Computed values

monoclinic Ca(O2)Cl2 (C2/m) / r2SCAN+rVV10 shifted to the HSE06 gap / principal index of refraction at λ = 589 nm with vibration direction 22° from c: 1.51 / refractive index along the b axis at 589 nm: 1.54 / n (λ = 589 nm, E at 14° to a): 1.63; vs experiment: Ca(O2)Cl2 (phase not stated): refractive index = 1.545 (at 589 nm, in the basal plane)
Y3Pd2 (R-3) / r2SCAN / minimum yttrium–palladium bond distance d_min: 2.88 angstrom